Calculated properties

## SnHfSi2O8 (space group I-4m2)
MACE-MPA-0 (machine-learned potential) results
stiffness matrix element C44: 85.30 GPa

## ordered Cd0.5Zn0.5Te (space group P3m1)
Stillinger-Weber (force field) results
stiffness matrix element C44: 16.63 GPa
ν (Hill average): 0.315
polycrystalline longitudinal elastic wave velocity v_l: 3.614 km/s
shear sound speed (polycrystalline): 1.877 km/s
θ_D from elastic constants: 199.0 K